DFT results

With DFT-HSE06, we obtain for interstitial Al in diamond cubic Si in Fd-3m (in its lowest form at each charge) a change in defect formation energy at -1.5% volumetric strain under hydrostatic deformation, charge state +1, Fermi level at the VBM of 117 meV, a change in defect formation energy at +1.5% volumetric strain under hydrostatic deformation, charge state +1, Fermi level at the VBM of -115 meV, a strain-induced shift in formation energy under -2% in-plane biaxial strain on (001), q = +1, E$_{F}$ = E$_{VBM}$ of 264 meV, a strain-induced shift in formation energy under +2% in-plane biaxial strain on (001), q = +1, E$_{F}$ = E$_{VBM}$ of -52 meV, a ΔE$_{f}$ (q = +1, E$_{F}$ = E$_{VBM}$) at -1% strain under uniaxial stress along [110] of 115 meV and a ΔE$_{f}$ (q = +1, E$_{F}$ = E$_{VBM}$) at +1% strain under uniaxial stress along [110] of -11 meV.